Crystal  Space group  Method  Calculated E_gap [eV]
AlPd2Ba  Pmmn, no. 59  MS-PBEl  0.0
YGeS  P4/nmm, no. 129  mBEEF  0.0